Computed values

When tetragonal ordered In<sub>0.25</sub>Ga<sub>0.25</sub>Sc<sub>0.5</sub>N (P-42m) is calculated with GGA-PBE, the lowest optical phonon at the zone centre (negative if imaginary) is 136.6 cm⁻¹ and the mean electronic relative permittivity is 6.792.
When tetragonal CaMnPBr (P4/mmm) is calculated with GGA-PBEsol (remark: not the ground state), the formation energy is -0.63 eV per atom.
When trigonal MgZn<sub>2</sub>SeTe<sub>2</sub> (P3m1) is calculated with GGA-PBE, the lowest optical phonon at the zone centre (negative if imaginary) is 39.81 cm⁻¹.
We ran GGA-PBEsol on rhombohedral ordered Cd<sub>0.625</sub>Zn<sub>0.375</sub>S<sub>0.125</sub>Se<sub>0.875</sub> (R3m) (-1.2% biaxial strain in the (0001) plane) and found that its energy relative to the unstrained cell is 2.491 meV/atom and its mean in-plane stress, positive in tension is -1.158 GPa.
We ran DFT-LDA on monoclinic CoAuSb<sub>4</sub> (C2/m) and found that its density of states within about 0.2 eV of the Fermi level is 0.575 states/eV per atom.
We ran GGA-PBEsol on cubic GdIn<sub>3</sub> (Pm-3m) and found that its magnetic moment is 1.74 μB per atom.
When hexagonal SrAuAs (P6<sub>3</sub>/mmc) is calculated with HSE06+D4, the calculated band gap is 0.00 eV.
When cubic EuSe (Fm-3m) is calculated with GGA-PBEsol (remark: doubtful), the density of states within about 0.2 eV of the Fermi level is 0.754 states/eV per atom and the spin polarisation near the Fermi level is 82.20 %.
When scheelite SrWO4 (I41/a) (-4.5% biaxial strain in the (001) plane) is calculated with SCAN, the hole mass (harmonic mean over directions) is 2.177 m_e, the energy relative to the unstrained cell is 34.07 meV/atom and the mean in-plane stress, positive in tension is -8.574 GPa.
When tetragonal ordered InP<sub>0.5</sub>As<sub>0.5</sub> (P-4m2) is calculated with GFN1-xTB (tight binding), the volume is 27.2 Å³ per atom.
When trigonal Ga<sub>2</sub>InN<sub>3</sub> (P-3m1) is calculated with HSE, the calculated band gap is 1.70 eV.
When tetragonal LaMn<sub>2</sub>Ge<sub>2</sub> (I4/mmm) (-4.5% biaxial strain in the (001) plane) is calculated with MACE-MPA-0 (machine-learned potential), the volume is 18.0 Å³ per atom.